First-principles data

Y₁₂Cu₅In intermetallic (Immm) was studied in r2SCAN, where its optical absorption per unit volume of a small spherical particle in water between 400 and 700 nm equals 23 μm²/μm³ and its optical absorption per unit volume of a small spherical particle in water between 700 and 1350 nm equals 5.3 μm²/μm³.
Within r2SCAN+U, iron titanium oxide (Fe₄Ti₂O₉) (Cc) is found to have an effective electron mass in the a direction of 7.0 m0 and a m_e*[010] of 25 m0.
tantalum molybdenum boride (TaMoB₃) (Cmcm) was studied in r2SCAN, where its formation energy from the elements equals -0.64 eV/atom.
Within r2SCAN+rVV10, KDy(C₂O₄)(SO₄)·H₂O (P2₁/c) (remark: 4f levels left out) is found to have a hydrostatic pressure coefficient of the energy gap of 13.5 meV/GPa, a calculated bandgap volume deformation potential α_V of -0.75 eV, a calculated logarithmic volume derivative of the minimum direct bandgap of -0.75 eV and a bulk modulus B of 56.0 GPa.
Within r2SCAN, ZrTi2Co (Cmcm) is found to have a 4d-projected electron count per Zr site in the occupied bands of 3.2, an E_F-referenced center of mass of the occupied Zr 4d partial DOS of -1.65 eV, a 3d-projected electron count per Ti site in the occupied bands of 2.9, an E_F-referenced center of mass of the occupied Ti 3d partial DOS of -1.62 eV, a 3d-projected electron count per Co site in the occupied bands of 7.9 and an E_F-referenced center of mass of the occupied Co 3d partial DOS of -2.15 eV.
francium potassium hydride (Fr₅KH₆) (C2/m) was studied in r2SCAN+rVV10, where its effective hole mass along a direction 6° from the a axis equals 0.67 m0, its effective hole mass along a direction tilted 6° from the normal to the a–b plane equals 0.77 m0 and its hole mass along the b-axis equals 0.83 m0.
Within r2SCAN, Ti₂Nb₂Ir intermetallic (I4/mmm) is found to have a N(E_F) including spin-orbit coupling of 0.81 per eV per atom and a cohesive energy including spin-orbit coupling of 6.11 eV/atom.
Within r2SCAN, terbium metaborate (Pbcn) is found to have an energy offset between the first and second valence bands of 0.00 eV.
Within r2SCAN, Sr₂Pd₃AlSn₄ intermetallic (P4̄m2) is found to have a CIELAB lightness L* of 74, a color coordinate a* of 7, a CIELAB b* of 3 and a C* (CIELAB color) of 8.
henmilite (Ca₂Cu[B(OH)₄]₂(OH)₄) was studied in r2SCAN, where its hydrostatic pressure coefficient of the energy gap equals -5.9 meV/GPa, its calculated bandgap volume deformation potential α_V equals 0.25 eV, its calculated logarithmic volume derivative of the minimum direct bandgap equals 0.15 eV and its bulk modulus B equals 42.1 GPa.
TiTa₄Nb intermetallic (P3̄m1) was studied in r2SCAN, where its μ_0M equals 0.079 T and its spin polarization ratio at the Fermi level equals 3 %.
YScTeO₆ (P3̄1c) was studied in r2SCAN shifted to the HSE06 gap, where its n_∞ equals 1.88, its ε_∞ equals 3.55, its real refractive index (589 nm) equals 1.91, its static electronic birefringence equals 0.073, its refractive-index anisotropy at 589 nm equals 0.078 and its reciprocal dispersive power equals 45.
SrPdSn₂ intermetallic (R3̄m) was studied in r2SCAN, where its optical absorption per unit volume of a small spherical particle in water between 400 and 700 nm equals 19 μm²/μm³ and its optical absorption per unit volume of a small spherical particle in water between 700 and 1350 nm equals 7.4 μm²/μm³.
Within r2SCAN, FeV2Se4 (Cm) is found to have a C11 of 123 GPa, a C12 of 40.5 GPa, a C13 of 36.8 GPa, a C22 of 126 GPa, a C23 of 39.2 GPa and a C33 of 140 GPa.
Within r2SCAN+rVV10, manganese titanium telluride (MnTi₂Te₆) (P3̄m1) is found to have a C11 of 78.0 GPa, a C12 of 18.0 GPa, a C13 of 19.4 GPa, a C33 of 28.8 GPa, a C44 of 10.7 GPa and a C14 of -5.2 GPa.
Al6(BO3)5F3 (P63/m) was studied in r2SCAN, where its energy offset between the first and second valence bands equals 0.00 eV.